Task: estimate the DFT-PBE result for AlBN2 (#26) (remark: doubtful: it includes the strain energy of another functional's geometry).
Answer: energy of mixing from AlN and BN in the P63mc structure 243.3 meV/atom